DFT results

| Crystal | System | Theory | Remark | Quadrupole coupling C_Q of ¹⁷O [MHz] |
|---|---|---|---|---|
| am-InGaZnO4 | O atom (bonded to 2 In and 1 Ga; 3.62 Å from the defect) at interstitial H (charge +1; as a hydroxyl; nearest metals Zn at 2.4 Å, Zn at 2.5 Å, Zn at 2.6 Å, In at 2.7 Å and Zn at 2.9 Å) | LAK on r2SCAN geometries | such values missed their lab check; a learned potential made the glass; includes a lasting rearrangement of the glass | -4.49 |